HSE06 ΔSCF run on monoclinic HfO2(001) on amorphous SiO2, O atom (bonded to 1 Si at 1.68 Å and 2 Hf at 2.20 to 2.23 Å; 4.1 Å from the defect's centre; at the interface) at an O vacancy with added 2 H (charge +4; 0.9 Å into the amorphous SiO2 from the interface) in a stack (remark: atoms' shifts narrowly missed their lab check; one small model of the interface; includes a wider rearrangement of the stack; atoms move off their sites; the passivant doesn't stay bonded at the defect; the defect has rebonded away from its first site) finished: shift in the oxygen 1s binding energy from its average in the interior of the monoclinic HfO2 in the structure without the defect = 2.49 eV
r2SCAN ΔSCF on r2SCAN+rVV10 geometries run on (0001) surface of α-quartz (SiO2) with 9.7 geminal silanol groups per nm², O atom (bonded to C and Al; accepting an H bond from O) of intact adsorbed AlMe2(OiPr), coverage 0.70 × 10¹⁴ cm⁻² (remark: not checked against measurements) finished: ΔBE(O 1s) vs. O bonded to C and Al in AlMe2(OiPr)(g) = -0.24 eV, initial-state part of the O 1s shift (relative to O bonded to C and Al in gaseous AlMe2(OiPr)) = 0.50 eV, final-state (screening) part of the O 1s shift (relative to O bonded to C and Al in gaseous AlMe2(OiPr)) = -0.74 eV
LAK ΔSCF on r2SCAN geometries run on am-Ga2O3, O atom (of a hydroxyl; neighbours Ga at 1.84 Å (which has 4 O), Ga at 1.94 Å (3 O); H at 1.044 Å; 1.04 Å from the defect) at interstitial H (charge -1; as a hydroxyl; nearest metals Ga at 2.5 Å, Ga at 2.6 Å, Ga at 2.6 Å, Ga at 2.7 Å and Ga at 3.0 Å) (remark: a learned potential made the glass; metals trap two of the electrons, and in HSE06 such forms are almost never as stable as charge +1; without the cell's charged background, about 0.2 eV higher per unit of positive charge) finished: XPS chemical shift ΔEb of the O 1s level relative to its mean in the defect-free film = 0.40 eV
PBEsol ΔSCF on HSE06 geometries run on o-Hf0.5Zr0.5O2(100) on a-SiO2, O atom (bonded to 1 Si at 1.65 Å, 1 Hf at 2.22 Å and 1 Zr at 2.30 Å; 3.8 Å from the defect's centre; at the interface) at an O vacancy (charge +2; 0.4 Å into the orthorhombic Hf0.5Zr0.5O2 from the interface) in a stack (remark: atoms' shifts narrowly missed their lab check; one small model of the interface; the alloy is an ordered stand-in; atoms move off their sites) finished: O 1s core-level shift relative to the same atom in the defect-free structure = 0.98 eV, O 1s core-level shift in the initial-state approximation, with respect to the same atom in the absence of the defect = 1.09 eV, final-state (screening) contribution to the O 1s binding energy shift relative to the same atom in the defect-free structure = -0.11 eV
LAK ΔSCF on r2SCAN geometries run on amorphous In-Ga-Zn-O (In:Ga:Zn = 1:2:1), O atom (neighbours Ga at 1.83 Å (which has 4 O), Ga at 1.85 Å (4 O), Zn at 1.99 Å (5 O); 2.86 Å from the defect) at an O vacancy holding one H (charge +1; as H on metal; the missing O was bonded to 1 In, 2 Ga and 1 Zn; nearest metals Zn at 1.9 Å, In at 2.0 Å, Ga at 2.4 Å, Ga at 2.9 Å and Ga at 3.2 Å) (remark: not checked against measurements; a learned potential made the glass; includes a lasting rearrangement of the glass; without the cell's charged background, about 0.2 eV higher per unit of positive charge) finished: XPS chemical shift ΔEb of the O 1s level relative to its mean in the defect-free film = 0.56 eV
HSE06 ΔSCF on r2SCAN geometries run on amorphous indium-gallium oxide (1:1 In:Ga), O atom (of a hydroxyl; neighbours Ga at 1.93 Å (which has 5 O), In at 2.12 Å (5 O); H at 0.993 Å; 0.99 Å from the defect) at interstitial H (charge +1; as a hydroxyl; nearest metals Ga at 2.4 Å, In at 2.6 Å, In at 2.6 Å, In at 2.9 Å and In at 3.2 Å) (remark: a learned potential made the glass; without the cell's charged background, about 0.2 eV higher per unit of positive charge) finished: XPS chemical shift ΔEb of the O 1s level relative to its mean in the defect-free film = 1.70 eV
HSE06 ΔSCF run on SiO2/Si(001) (model 2), O atom (bonded to 2 Si at 1.61 to 1.62 Å with an angle of 124°; 5.0 Å into the amorphous SiO2 from the interface) in a stack (remark: atoms' shifts narrowly missed their lab check; one small model of the interface) finished: O 1s core-electron binding energy shift (ΔCEBE), with the a-SiO2 interior average set to zero = -0.04 eV
r2SCAN ΔSCF run on fluorite CaF2, O_F–O_F complex, charge 0, atom: O with 1 O at 1.54 Å and 4 Ca at 2.26 to 2.66 Å, part of the defect (remark: such values missed their lab check) finished: O 1s core-level binding energy shift relative to substitutional O on the F site in charge state -1 = 3.97 eV, O 1s initial-state CLS vs. O_F (q = -1) = 3.62 eV, final-state screening term in ΔEB(O 1s) relative to O_F(q = -1) = 0.35 eV
HSE06 ΔSCF on r2SCAN geometries run on reduced-density amorphous InGaZnO4 (ρ = 5.24 g cm⁻³), O atom (neighbours Ga at 1.82 Å (which has 3 O), Zn at 1.86 Å (3 O), In at 2.24 Å (5 O); 2.65 Å from the defect) at an O vacancy holding one H (charge +1; as H on metal; the missing O was bonded to 2 Ga and 2 Zn; nearest metals Ga at 1.8 Å, Ga at 1.9 Å, Zn at 2.6 Å, Zn at 3.3 Å and Zn at 3.6 Å) (remark: not checked against measurements; a learned potential made the glass; without the cell's charged background, about 0.2 eV higher per unit of positive charge) finished: XPS chemical shift ΔEb of the O 1s level relative to its mean in the defect-free film = 0.41 eV
HSE06 ΔSCF on r2SCAN geometries run on alpha-SnO (P4/nmm), N_O center, charge -1, atom: O with 4 Sn at 2.17 to 2.28 Å and 1 N at 2.77 Å, 2.8 Å from the defect (remark: such values missed their lab check) finished: ΔEB(O 1s) relative to the perfect crystal = -0.31 eV
LAK ΔSCF on r2SCAN geometries run on orthorhombic Hf0.5Zr0.5O2 sandwiched between two TiN(111) electrodes with 5.6 extra O/nm², O atom (bonded to 1 Hf at 2.03 Å and 3 Ti at 2.12 to 2.15 Å; 3.1 Å from the defect's centre; 1.2 Å outside the electrode's outer plane that the polarization points towards) at Al on Hf's site (3.1 Å into the orthorhombic Hf0.5Zr0.5O2 from the electrode's outer plane that the polarization points towards) in a stack (remark: atoms' shifts narrowly missed their lab check; one small model of the interface; the oxide has a head-to-head domain wall; the shift's zero is unsure by a few tenths of an eV) finished: core-level O 1s binding-energy shift (relative to the mean line 3 to 5.5 Å from the metal in the orthorhombic Hf0.5Zr0.5O2 without the defect) = -0.30 eV
HSE06 ΔSCF on r2SCAN geometries run on amorphous In-Ga-Zn-O (In:Ga:Zn = 1:3:2), O atom (neighbours Ga at 1.81 Å (which has 4 O), In at 2.11 Å (5 O), In at 2.34 Å (5 O); 2.06 Å from the defect) at an O vacancy (charge +2; the missing O was bonded to 1 In, 1 Ga and 1 Zn; nearest metals Zn at 1.7 Å, Ga at 2.0 Å, In at 2.3 Å, Ga at 2.6 Å and Ga at 2.8 Å) (remark: not checked against measurements; a learned potential made the glass; without the cell's charged background, about 0.2 eV higher per unit of positive charge) finished: XPS chemical shift ΔEb of the O 1s level relative to its mean in the defect-free film = 0.44 eV
PBEsol ΔSCF on r2SCAN+rVV10 geometries run on fluorinated hexagonal La2O3(0001), with 15.0 F per nm², surface O atom (bonded to 3 La; 2.8 Å below the surface's top heavy atom; one of 2 alike) (remark: its lab check passed, but had no case like this; one of several forms of this termination; the surface is metastable, as it has a lower form; the substrate's O line converged slowly; a little less sure, as it converged slowly) finished: O 1s core-level shift with respect to the substrate line = -0.33 eV
RPBE ΔSCF on r2SCAN+rVV10 geometries run on bare Pt(111) surface, O atom (in C5MoO5; bonded to C; O-C 1.14 Å; one of 2 alike) of the adsorbed product of the step Mo(CO)6 → Mo(CO)5* + CO*, coverage 0.94 × 10¹⁴ cm⁻² (remark: not checked against measurements; the program warned about the relaxation's electronic state; the product may have lower forms) finished: O 1s binding energy plus the adsorbate-free surface's work function, minus the 1s binding energy of O bonded to C in gaseous hexacarbonylmolybdenum = -2.06 eV
LAK ΔSCF on r2SCAN geometries run on amorphous In-Ga-Zn oxide (In:Ga:Zn = 1:3:6), O atom (neighbours Zn at 1.86 Å (which has 4 O), Zn at 1.90 Å (4 O), Zn at 1.92 Å (4 O)), defect-free, quenched sample 1 (remark: not checked against measurements; a learned potential made the glass) finished: XPS chemical shift ΔEb of the O 1s level relative to its mean in the defect-free film = -0.70 eV
r2SCAN ΔSCF on HSE06 geometries run on amorphous Al2O3 capped with amorphous ZrO2, O atom (bonded to 2 Al at 1.81 to 1.88 Å and 1 Zr at 2.22 Å; 4.4 Å from the defect's centre; 1.5 Å into the amorphous Al2O3 from the interface) at an O vacancy (charge +2; 0.6 Å into the amorphous ZrO2 from the interface) in a stack (remark: atoms' shifts narrowly missed their lab check; one small model of the interface; includes a wider rearrangement of the stack) finished: O 1s core-level shift relative to the same atom in the defect-free structure = 0.66 eV
PBEsol ΔSCF on r2SCAN+rVV10 geometries run on α-Al2O3 (0001) (hydroxylated, bridging OH: 15.3 nm⁻²), O atom (in AlHO; bonded to H and Al) of the adsorbed product of the step (O)2AlMe* + H2O → (O)2Al(OH)* + CH4 (earlier: AlMe3 monomer binds at O-H and loses Me as CH4, then the grafted group loses Me as CH4 to another O-H), coverage 0.73 × 10¹⁴ cm⁻² (remark: not checked against measurements; the product may have lower forms) finished: O 1s binding energy shift relative to O bonded to 2 H in gas-phase H2O = -3.72 eV
r2SCAN ΔSCF run on amorphous In-Ga-Zn-O (In:Ga:Zn = 1:1:4), O atom (of a hydroxyl; neighbours Zn at 1.96 Å (which has 4 O), Zn at 1.99 Å (5 O), In at 2.21 Å (4 O); H at 0.979 Å; 0.98 Å from the defect) at interstitial H (charge -1; as a hydroxyl; nearest metals Zn at 2.4 Å, Zn at 2.6 Å, Zn at 2.6 Å, Ga at 2.7 Å and In at 2.7 Å) (remark: a learned potential made the glass; the structure isn't a minimum in HSE06; it may ionize in a larger cell; metals trap two of the electrons, and in HSE06 such forms are almost never as stable as charge +1; without the cell's charged background, about 0.2 eV higher per unit of positive charge) finished: XPS chemical shift ΔEb of the O 1s level relative to its mean in the defect-free film = 0.45 eV
HSE06 ΔSCF on r2SCAN+rVV10 geometries run on Si(100)-(2×1):H,OH with one of each on every dimer and all OH along the same edge of the row, O atom (in CO2; bonded to C) of reacted CO2 (inserted into a surface Si-Si bond), coverage 0.85 × 10¹⁴ cm⁻² (remark: not checked against measurements; other products may be lower; less sure, as electrons probably drifted into a level that the hole pulls down) finished: O 1s core-electron binding energy shift (ΔCEBE) relative to O bound to C in an isolated CO2 molecule = -5.42 eV
r2SCAN ΔSCF run on amorphous In-Ga-Zn-O (In:Ga:Zn = 2:1:3), O atom (neighbours Zn at 1.95 Å (which has 4 O), Zn at 2.02 Å (4 O), In at 2.14 Å (5 O), In at 2.35 Å (5 O)), quenched sample no. 2, free of defects (remark: not checked against measurements; a learned potential made the glass) finished: XPS chemical shift ΔEb of the O 1s level relative to its mean in the defect-free film = 0.34 eV
RPBE ΔSCF on r2SCAN+rVV10 geometries run on clean CoSi2(111) with the surface stacking sequence Si/Co/Si, O atom (bonded to 3 Si of the surface) of reacted O3 (split into 2 × O (on Si) and O (on Co and Si)), coverage 0.91 × 10¹⁴ cm⁻² (remark: not checked against measurements; other products may be lower) finished: core-level O 1s binding-energy shift (relative to O bonded to 2 O in gaseous O3, after adding the adsorbate-free surface's work function) = -10.73 eV
r2SCAN ΔSCF on r2SCAN+rVV10 geometries run on bare Mo(110) surface, O atom (bonded to H and S) of intact adsorbed MeSO3H, coverage 0.89 × 10¹⁴ cm⁻² (remark: not checked against measurements; at best metastable, as a reacted form is lower) finished: core-level O 1s binding-energy shift (relative to O bonded to H and S in gaseous MeSO3H, after adding the adsorbate-free surface's work function) = -1.79 eV, initial-state part of the O 1s shift (relative to O bonded to H and S in gaseous MeSO3H, after adding the adsorbate-free surface's work function) = 1.43 eV, final-state (screening) part of the O 1s shift (relative to O bonded to H and S in gaseous MeSO3H, after adding the adsorbate-free surface's work function) = -3.22 eV
r2SCAN ΔSCF on r2SCAN+rVV10 geometries run on GaN(10-10), with one NH2 on each top Ga and one H on each top N, O atom (in ClMoO2; bonded to Mo) of the adsorbed product of the step N-H* + MoO2Cl2 → N-MoO2Cl* + HCl, coverage 1.01 per nm² (remark: not checked against measurements; the product may have lower forms; less sure, as electrons probably drifted into a level that the hole pulls down) finished: O 1s core-electron binding energy shift (ΔCEBE) relative to O bound to Mo in an isolated MoO2Cl2 molecule = -3.63 eV, screening term in ΔEB(O 1s) relative to Mo-bound O in MoO2Cl2(g) = -1.48 eV
r2SCAN ΔSCF run on bixbyite In2O3 (Ia-3), Zn_In–V_O complex, charge +1, on the In site with 6 O at 2.13 to 2.23 Å, atom: O with 1 Zn at 2.08 Å and 3 In at 2.12 to 2.28 Å, 2.1 Å from the defect (remark: such values missed their lab check) finished: ΔEB(O 1s) relative to the perfect crystal = 0.44 eV, O 1s BE shift due to initial-state effects, relative to the perfect lattice = 0.58 eV, final-state contribution to the O 1s core-level shift relative to the perfect crystal = -0.14 eV
PBEsol ΔSCF on r2SCAN+rVV10 geometries run on bare NiAl(110), O atom (bonded to C; O-C 1.15 Å; one of 2 alike) of intact adsorbed Co(CO)3(NO), coverage 1.08 per nm² (remark: not checked against measurements) finished: O 1s XPS chemical shift referenced to O bonded to C in the free Co(CO)3(NO) molecule after addition of the adsorbate-free surface's work function = -2.80 eV
r2SCAN ΔSCF on HSE06 geometries run on amorphous InGaZnO4 capped with amorphous Al2O3, O atom (bonded to 3 Al at 1.78 to 1.89 Å; 2.9 Å from the defect's centre; 5.3 Å into the amorphous Al2O3 from the interface) at an O vacancy with added Cl (charge +1; 5.2 Å into the amorphous Al2O3 from the interface) in a stack (remark: atoms' shifts narrowly missed their lab check; one small model of the interface) finished: O 1s core-level shift relative to the same atom in the defect-free structure = 0.71 eV
LAK ΔSCF on r2SCAN geometries run on amorphous indium-gallium oxide (1:5 In:Ga), O atom (neighbours Ga at 1.83 Å (which has 4 O), Ga at 1.85 Å (4 O), Ga at 1.98 Å (5 O)), quenched sample no. 1, free of defects (remark: not checked against measurements; a learned potential made the glass) finished: XPS chemical shift ΔEb of the O 1s level relative to its mean in the defect-free film = 0.77 eV
HSE06 ΔSCF on r2SCAN geometries run on amorphous In-Ga-Zn-O (In:Ga:Zn = 5:1:3), O atom (neighbours Ga at 1.86 Å (which has 4 O), Zn at 1.98 Å (4 O), In at 2.19 Å (6 O), In at 2.21 Å (5 O); 3.99 Å from the defect) at an O vacancy (charge 0; the missing O was bonded to 3 In and 1 Zn; nearest metals In at 1.7 Å, In at 1.9 Å, Zn at 2.2 Å, In at 2.7 Å and In at 3.5 Å) (remark: not checked against measurements; a learned potential made the glass) finished: XPS chemical shift ΔEb of the O 1s level relative to its mean in the defect-free film = 0.59 eV
HSE06 ΔSCF on r2SCAN geometries run on amorphous In-Ga-Zn oxide (In:Ga:Zn = 1:1:2), O atom (neighbours Ga at 1.82 Å (which has 4 O), Zn at 1.89 Å (4 O), Zn at 2.03 Å (4 O)), defect-free, quenched sample 3 (remark: not checked against measurements; a learned potential made the glass) finished: XPS chemical shift ΔEb of the O 1s level relative to its mean in the defect-free film = -0.58 eV
r2SCAN ΔSCF run on Si2N2O (Cmc21), V_O center, charge +2, atom: O with 2 Si at 1.62 Å, 3.3 Å from the defect (remark: such values missed their lab check) finished: ΔEB(O 1s) relative to the perfect crystal = 1.31 eV, O 1s BE shift due to initial-state effects, relative to the perfect lattice = 1.30 eV, final-state contribution to the O 1s core-level shift relative to the perfect crystal = 0.01 eV
r2SCAN ΔSCF run on amorphous In-Ga-Zn-O (In:Ga:Zn = 4:2:3), O atom (of a hydroxyl; neighbours Zn at 1.89 Å (which has 4 O), Zn at 1.93 Å (4 O); H at 0.977 Å; 0.98 Å from the defect) at interstitial H (charge +1; as a hydroxyl; nearest metals Zn at 2.4 Å, Zn at 2.5 Å, Zn at 2.6 Å, In at 2.8 Å and In at 3.6 Å) (remark: a learned potential made the glass; includes a lasting rearrangement of the glass; without the cell's charged background, about 0.2 eV higher per unit of positive charge) finished: XPS chemical shift ΔEb of the O 1s level relative to its mean in the defect-free film = 0.96 eV
r2SCAN ΔSCF run on amorphous indium-zinc oxide (1:5 In:Zn), O atom (neighbours Zn at 1.97 Å (which has 4 O), Zn at 1.98 Å (5 O), Zn at 2.07 Å (4 O), In at 2.16 Å (5 O); 2.86 Å from the defect) at an O vacancy (charge +2; the missing O was bonded to 2 In and 2 Zn; nearest metals In at 1.8 Å, Zn at 2.2 Å, Zn at 2.5 Å, In at 2.9 Å and Zn at 3.2 Å) (remark: not checked against measurements; a learned potential made the glass; without the cell's charged background, about 0.2 eV higher per unit of positive charge) finished: XPS chemical shift ΔEb of the O 1s level relative to its mean in the defect-free film = -0.21 eV